CoPdSn2 (P-3m1) by BLYP => density of states within about 0.2 eV of the Fermi energy 0.551 states/eV per atom, average electron speed at the Fermi level 6.464 10⁵ m/s
Li2VGeO5 (P4/nmm), Sn substituting for Ge, 1 in 4 by BEEF-vdW => calculated maximum bandgap in the neighbourhood of the Fermi energy 1.988 eV, calculated energy of the lowest unoccupied state relative to the highest occupied state 0.524 eV